Calculated properties

| compound | symmetry | theory | magnetization M [Bohr magnetons per atom] |
|---|---|---|---|
| CdIn2Se2S2 | F-43m | DFT (r2SCAN) | 0.00 |
| rhombohedral Ga$_{13}$Cs$_{3}$As$_{10}$ | R$\bar{3}$ | DFT (PBEsol) | 0.00 |
| monoclinic Mg$_{3}$Lu$_{2}$O$_{6}$ | C2/m | PBE0 | 0.00 |
| rhombohedral Hf$_{2}$Y$_{3}$N$_{5}$ | R$\bar{3}$m | DFT (r2SCAN) | 0.00 |
| trigonal Hf$_{3}$CuS$_{6}$ | P31m | DFT (r2SCAN) | 0.00 |
| triclinic AlNiCo$_{3}$Si$_{3}$ | P1 | DFT (r2SCAN) | 0.00 |
| rhombohedral WTa$_{7}$Li$_{7}$O$_{24}$ | R3 | DFT (r2SCAN) | 0.00 |
| BaThS3 | Cmcm | DFT (r2SCAN) | 0.00 |